NiAs-type platinum monobismuthide, (11-20)-oriented surface, 6.5 Å film | DFT-LDA | vacuum work function: 4.79 eV
TiTaNbC3 [P3m1, no. 156], (11-20)-oriented surface, 9.3 Å film | DFT-LDA | vacuum work function: 4.17 eV
Ti3In, (0001) film, about 7 Å thick, with Ga for the outermost In | GGA-PBE | vacuum work function: 4.22 eV
MnCu2 [P-3m1, no. 164], (0001)-oriented surface, 6.2 Å film | GGA-PBE (remark: doubtful) | vacuum work function: 5.07 eV